Task: estimate the PBEsol result for CoFe₂B₂ [Immm].
Answer: unit-cell parameter a 3.009 Å, b lattice parameter 4.339 Å, c-axis lattice parameter 6.394 Å, theoretical density 7.646 g/cm^3, mean distance to the closest neighbouring atom 1.958 Å and smallest first-neighbour distance of iron 2.148 Å

Task: estimate the r2SCAN result for GaPt₂Mg₂ [Immm].
Answer: unit-cell parameter a 4.068 Å, b lattice parameter 5.514 Å, c-axis lattice parameter 7.695 Å, theoretical density 9.784 g/cm^3 and mean distance to the closest neighbouring atom 2.600 Å

Task: estimate the r2SCAN+D3(BJ) result for TaMo2S3Se3 [Cm].
Answer: unit-cell parameter a 12.62 Å, b lattice parameter 3.301 Å, c-axis lattice parameter 9.795 Å, theoretical density 6.657 g/cm^3, mean distance to the closest neighbouring atom 2.461 Å and angle β between the conventional lattice vectors a and c 120.4 degrees

Task: estimate the r2SCAN result for PtRh₂Sc₃ [P4/mmm].
Answer: unit-cell parameter a 3.228 Å and mean distance to the closest neighbouring atom 2.798 Å

Q: What does r2SCAN give for VGe₂ [P6₂22] (biaxial ε∥ = -1%, (0001) plane)?
A: The unit-cell parameter a is 4.729 Å, the c-axis lattice parameter is 6.587 Å, the theoretical density is 7.661 g/cm^3, the mean distance to the closest neighbouring atom is 2.583 Å, the smallest first-neighbour distance of germanium is 2.581 Å and the maximum distance from Ge to its first-shell neighbors is 2.738 Å.
As measured, VGe2 (C40 (CrSi2 type), P6222) has a = 4.806, c = 6.634 Å (metastable, synthesized at high pressure, X-ray powder diffraction).

Q: What does HSE06 give for Pb₃O₄ [Pbam] (biaxial ε∥ = +1%, (001) plane)?
A: The unit-cell parameter a is 7.214 Å, the b lattice parameter is 10.04 Å, the c-axis lattice parameter is 3.429 Å, the theoretical density is 9.163 g/cm^3, the mean distance to the closest neighbouring atom is 2.206 Å and the smallest first-neighbour distance of lead is 2.150 Å.
When unstrained Pb3O4 (minium, P42/mbc) is measured, the density is 9100 kg/m³.

Task: estimate the r2SCAN result for Ga₄NAs₃ [Cm].
Answer: unit-cell parameter a 12.59 Å, b lattice parameter 3.819 Å, c-axis lattice parameter 6.608 Å, theoretical density 5.507 g/cm^3, mean distance to the closest neighbouring atom 2.208 Å and angle β between the conventional lattice vectors a and c 100.6 degrees

Task: estimate the r2SCAN result for GaIn₄AsSb₄ [Imm2] (biaxial ε∥ = -1.6%, (001) plane).
Answer: unit-cell parameter a 4.452 Å, b lattice parameter 4.453 Å, c-axis lattice parameter 32.35 Å, theoretical density 5.651 g/cm^3, mean distance to the closest neighbouring atom 2.726 Å and smallest first-neighbour distance of arsenic 2.675 Å

Q: What does r2SCAN give for Au₂Lu [P6/mmm] (uniaxial [0001] strain of +3.6%)?
A: The unit-cell parameter a is 4.632 Å, the c-axis lattice parameter is 3.393 Å, the theoretical density is 14.98 g/cm^3, the mean distance to the closest neighbouring atom is 2.839 Å, the smallest first-neighbour distance of gold is 2.674 Å and the maximum distance from Au to its first-shell neighbors is 2.674 Å.

Task: estimate the r2SCAN result for HgCd₅O₆ [C2/m] (biaxial ε∥ = +1.6%, (001) plane).
Answer: unit-cell parameter a 5.921 Å, b lattice parameter 10.23 Å, c-axis lattice parameter 5.745 Å, theoretical density 8.739 g/cm^3, mean distance to the closest neighbouring atom 2.351 Å and smallest first-neighbour distance of cadmium 2.317 Å

Task: estimate the r2SCAN result for Ca₂N₂Br [C2/c].
Answer: unit-cell parameter a 14.42 Å, b lattice parameter 3.938 Å, c-axis lattice parameter 6.540 Å, theoretical density 3.449 g/cm^3, mean distance to the closest neighbouring atom 2.028 Å and angle β between the conventional lattice vectors a and c 102.7 degrees

Task: estimate the PBEsol result for PtCo₂PdGe₂ [Amm2] (at 1.5 GPa).
Answer: unit-cell parameter a 5.161 Å, b lattice parameter 4.424 Å, c-axis lattice parameter 6.982 Å, theoretical density 11.76 g/cm^3, mean distance to the closest neighbouring atom 2.422 Å and smallest first-neighbour distance of germanium 2.397 Å

Task: estimate the HSE06+D3 result for CO₂ [P4₂/mnm] (at 1 GPa) (remark: doubtful: two programs disagree under rVV10).
Answer: unit-cell parameter a 4.186 Å and relative volume change -9.247 %

Q: What does r2SCAN+D3(BJ) give for 18R-SnSe₂ (at 2 GPa)?
A: The unit-cell parameter a is 3.796 Å, the c-axis lattice parameter is 53.57 Å, the theoretical density is 6.185 g/cm^3, the mean distance to the closest neighbouring atom is 2.698 Å and the ⟨dNN⟩ (Se site, 3-fold coordination) is 2.698 Å.
In the lab, SnSe2 (trigonal, P-3m1) at ambient pressure shows a density of 6.01 g/cm³.

Task: estimate the rev-vdW-DF2 result for Hf₂S₂SeTe [Cm] (at 1 GPa).
Answer: unit-cell parameter a 13.71 Å, b lattice parameter 3.696 Å, c-axis lattice parameter 6.390 Å, theoretical density 7.152 g/cm^3 and mean distance to the closest neighbouring atom 2.606 Å

Task: estimate the PBEsol result for CmO₂ [Fm-3m] (biaxial ε∥ = -0.5%, (111) plane).
Answer: unit-cell parameter a 5.346 Å, theoretical density 12.13 g/cm^3, mean distance to the closest neighbouring atom 2.310 Å, shortest Cm nearest-neighbour distance 2.310 Å, distance from curium to its farthest first-shell neighbor 2.330 Å and strain perpendicular to the (111) plane 0.643 %

Task: estimate the PBEsol result for GaInMgTe₄ [I-4].
Answer: unit-cell parameter a 6.130 Å, c-axis lattice parameter 12.17 Å, theoretical density 5.223 g/cm^3 and mean distance to the closest neighbouring atom 2.685 Å

Q: What does r2SCAN give for Zr₅HfC₆ [C2/m] (biaxial ε∥ = +1.5%, (100) plane)?
A: The unit-cell parameter a is 17.18 Å, the b lattice parameter is 3.374 Å, the c-axis lattice parameter is 5.842 Å, the theoretical density is 7.372 g/cm^3, the mean distance to the closest neighbouring atom is 2.360 Å and the smallest first-neighbour distance of carbon is 2.351 Å.

Q: What does r2SCAN give for V2NiRh [Cmcm]?
A: The unit-cell parameter a is 5.835 Å, the b lattice parameter is 6.468 Å, the c-axis lattice parameter is 5.363 Å, the theoretical density is 8.647 g/cm^3, the mean distance to the closest neighbouring atom is 2.463 Å and the smallest first-neighbour distance of vanadium is 2.355 Å.

Task: estimate the r2SCAN result for Cr₃Mo₂C₂ [C2/m] (uniaxial [100] strain of -1.2%).
Answer: unit-cell parameter a 8.358 Å, b lattice parameter 2.869 Å, c-axis lattice parameter 6.648 Å, theoretical density 8.486 g/cm^3, mean distance to the closest neighbouring atom 2.097 Å and smallest first-neighbour distance of chromium 2.021 Å

Q: What does r2SCAN give for Mg2Cd3ZnS6 [P2/m] (-2% uniaxial strain along [001])?
A: The unit-cell parameter a is 6.580 Å, the b lattice parameter is 3.799 Å, the c-axis lattice parameter is 9.110 Å, the theoretical density is 4.694 g/cm^3, the mean distance to the closest neighbouring atom is 2.559 Å and the smallest first-neighbour distance of cadmium is 2.594 Å.

Task: estimate the r2SCAN result for Ga₄Pd₂CaSrSi₂ [C2].
Answer: unit-cell parameter a 5.972 Å, b lattice parameter 10.67 Å, c-axis lattice parameter 5.896 Å, theoretical density 5.974 g/cm^3, mean distance to the closest neighbouring atom 2.625 Å and angle β between the conventional lattice vectors a and c 91.19 degrees

Q: What does r2SCAN give for ordered Mg₃In₀.₅Al₀.₅ [P4/mmm]?
A: The unit-cell parameter a is 4.400 Å, the c-axis lattice parameter is 8.818 Å, the theoretical density is 2.798 g/cm^3 and the mean distance to the closest neighbouring atom is 3.079 Å.

Task: estimate the r2SCAN result for Sc₅Sb₃S [P6₃/mcm].
Answer: unit-cell parameter a 8.471 Å, c-axis lattice parameter 6.195 Å, theoretical density 5.367 g/cm^3 and mean distance to the closest neighbouring atom 2.820 Å